{"compound": "corundum (alumina)", "system": "Hf atom occupying an Al lattice site next to an Al-site vacancy (Hf_Al–V_Al), charge -2, atom: Hf with 6 O at 1.89 to 2.24 Å, part of the defect", "method": "r²SCAN ΔSCF", "remark": "such values missed their lab check, which had only other elements; the frozen core may make Hf's shifts 10 to 20% too large", "ΔE_B(Hf 4f) relative to Hf_Al (q = +1) [eV]": -1.17, "initial-state contribution to the Hf 4f core-level shift relative to substitutional Hf on the Al site in charge state +1 [eV]": -1.15, "final-state contribution to the Hf 4f core-level shift relative to Hf on the Al site in charge state +1 [eV]": -0.02}